formula, case, method, remark, result
a-SiO2 (4.1 OH/nm²), "bis(ethylcyclopentadienyl)ruthenium adsorbed on a full inhibitor layer of phenol (bound by phenol + OH* → C6H5O* + H2O; 4.1 per nm²), less one molecule per cell,, 1.45 nm² cell, gas at 10 Pa", transition-state theory on r2SCAN+rVV10, not checked against measurements; one patch of a glass that a learned potential made; the slab has a lower form; with estimated vibrations, "common logarithm of the fraction of sites occupied by the intact molecule at equilibrium at 250 °C, disregarding reactions -6.4"
W(110) (clean surface), "tetrakis(ethylmethylamido)hafnium adsorbed on a full inhibitor layer of butanethiol (bound by BuSH → C4H9S* + ½ H2; 6.1 per nm²), 1.48 nm² cell, gas at 10 Pa", transition-state theory on optB88-vdW//r2SCAN+rVV10, not checked against measurements; with estimated vibrations, "common logarithm of the fraction of sites occupied by the intact molecule at equilibrium at 250 °C, disregarding reactions -9.7"
wurtzite-type CoO(0001) surface with a bridging OH coverage of 5.7 nm⁻² (model of the native oxide of Co), "reaction HfCl4 → HfCl3* + Cl* at a full inhibitor layer of butanethiol (bound by BuSH + OH* → C4H9S* + H2O; 5.7 per nm²), less one molecule per cell,, 1.40 nm² cell, gas at 10 Pa", transition-state theory on optB88-vdW//r2SCAN+rVV10, "not checked against measurements; from a constrained structure, not a true saddle; the top may be a constrained point on the way into the layer; the top of the way in, as none of the reaction's own was located; this method nearly closes the oxide's gap; with estimated vibrations", "common logarithm of the forward reaction rate coefficient (per second, from the adsorbed state) at 250 °C 0.6"
a-HfO2 (6.7 OH/nm²), "reaction Hf(NEtMe)4 → HfC12H32N4(H)* (in which the surface's O-H bond parts, with what it took from the surface in brackets; Hf(NEtMe)4 = tetrakis(ethylmethylamido)hafnium) at a full inhibitor layer of acetylacetone (enol) (bound by Hacac + OH* → C5H7O2* + H2O; 3.3 per nm²), less one molecule per cell,, 1.19 nm² cell, gas at 10 Pa", transition-state theory on optB88-vdW//r2SCAN+rVV10, "not checked against measurements; a product has no bond to the surface, and might desorb; crowded by its periodic images; one patch of a glass that a learned potential made; the product can fall back, so it assumes a further step that takes 1 s; with estimated vibrations", "lg(r_net / s⁻¹) per site, competing pathways excluded, T = 150 °C -17.5; lg(r_net / s⁻¹) per site, competing pathways excluded, T = 250 °C -17.6; lg(r_net / s⁻¹) per site, competing pathways excluded, T = 350 °C -17.8"
bare Ru(0001), "reaction Rh(acac)3 → Rh(acac)2* + acac* (Rh(acac)3 = tris(acetylacetonato)rhodium) at a full inhibitor layer of aniline (bound by aniline → C6H6N* + ½ H2; 1.9 per nm²), 1.57 nm² cell, gas at 10 Pa", transition-state theory on rev-vdW-DF2//r2SCAN+rVV10, not checked against measurements; with estimated vibrations, "common logarithm of the forward reaction rate coefficient (per second, from the adsorbed state) at 250 °C -11.2"
O-terminated TiN(111) with 1 ML O on the sites of the next N layer and H on 1/3 of the O atoms, "reaction O-[C6H11]* + Ru(EtCp)2 → O-Ru(EtCp)* + [C6H11]EtCp (Ru(EtCp)2 = bis(ethylcyclopentadienyl)ruthenium) at a full inhibitor layer of 3-hexyne (bound by hexyne + H* → C6H11*; 3.1 per nm²), 1.62 nm² cell, gas at 10 Pa", transition-state theory on optB88-vdW//r2SCAN+rVV10, "not checked against measurements; from a constrained structure, not a true saddle; other bonds change too; the final products' energy is unknown; with estimated vibrations", "lg(r_net / s⁻¹) per site, competing pathways excluded, T = 150 °C -74.1; lg(r_net / s⁻¹) per site, competing pathways excluded, T = 250 °C -60.1; lg(r_net / s⁻¹) per site, competing pathways excluded, T = 350 °C -50.6"
Cu(111) (clean surface), "reaction Ru(EtCp)(dmpd) → Ru(dmpd)* + EtCp* (Ru(EtCp)(dmpd) = (2,4-dimethylpentadienyl)(ethylcyclopentadienyl)ruthenium) at a full inhibitor layer of 3-hexyne (bound by hexyne → C6H9* + ½ H2; 2.7 per nm²), 1.48 nm² cell", r2SCAN+rVV10, "not checked against measurements; a surface atom is drawn up, over an unknown barrier; from a constrained structure, not a true saddle", "transition-state energy relative to the separated reactants 3.00 eV; activation barrier from the adsorbed state 3.65 eV; ΔE‡ shift of the TS level by the inhibitor (inhibited − uninhibited, best site on each) 2.97 eV"
Mo(110) (clean surface), "reaction [C6H6N]* + MoF6 → F* + [C6H6N]MoF5* at a full inhibitor layer of aniline (bound by aniline → C6H6N* + ½ H2; 2.6 per nm²), 1.54 nm² cell, gas at 10 Pa", transition-state theory on optB88-vdW//r2SCAN+rVV10, "not checked against measurements; each molecule is taken to wait as the bound ion; the adsorbed precursor is ionized, so this holds only at about one per cell; with estimated vibrations", "common logarithm of the forward reaction rate coefficient (per second, from the adsorbed state) at 400 °C 6.2"